Simulation summary

| Compound | Case | Method | Bader net atomic charge of the reacting W at the saddle point [e] | Bader net atomic charge of the reacting Si at the saddle point [e] | Bader net atomic charge of the reacting N at the saddle point [e] |
|---|---|---|---|---|---|
| bare tungsten(110) | reaction SiH3(NiPr2) → SiH3* + NiPr2* (SiH3(NiPr2) = (diisopropylamino)silane), 1.13 nm² surface unit cell | r2SCAN+rVV10 | 0.50 | 1.32 | -1.14 |